DFT results

HSE06+D3(BJ) gives monoclinic Sb$_6$S$_2$Se$_2$Te$_5$ (C2/m) a calculated smallest direct gap of 0.661 eV.
HISS predicts that rhombohedral Mg$_2$Pb$_2$SnS$_5$ (R3m) (uniaxial strain ∥ [0001]: -2.4%) has a calculated smallest direct gap of 1.281 eV, an energy relative to the unstrained cell of 3.422 meV/atom and a uniaxial stress, positive in tension of -1.994 GPa.